formula	symmetry	system	theory	remark	calculated VBM–CBM gap [eV]
AuAg	Pmma	(110) surface, 12.2 Å film	DFT-HSE06	-	0.00
Rb2HOCl	P21/m, monoclinic	-	DFT (LDA)	-	3.28
BiTe2	C2/m, monoclinic	atomically thin sheet, 3-layer slab	r²SCAN+D3(BJ)	-	0.70
V3NbO10	Pm, monoclinic	-	SOGGA	-	1.55
(001) GaYF6 surface	Fm-3m, cubic	t_film = 4.1 Å	DFT-r2SCAN	-	5.17
(100) PdIrGe2 surface	Pmn21, orthorhombic	t_film = 5.4 Å	DFT-HSE06	-	0.00
NiCuAl3	R3m	(11-20) surface, 8.3 Å film	HISS	-	0.00
(110) Pd4Mn surface	I4/m, tetragonal	t_film = 8.6 Å	DFT-HSE06	not the ground state	0.00
Ru4Rh	P-3m1	(0001) surface, 21.3 Å film	DFT-HSE06	-	0.00
(100) NiCs2H4 surface	I4/mmm, tetragonal	t_film = 12.2 Å	DFT-r2SCAN	-	1.36
(010) Nb5Te surface	Cmmm, orthorhombic	t_film = 20.6 Å	optB86b-vdW	-	0.00
(100) BiIn2Ti5 surface	I4/mmm, tetragonal	t_film = 4.2 Å	DFT-HSE06	-	0.00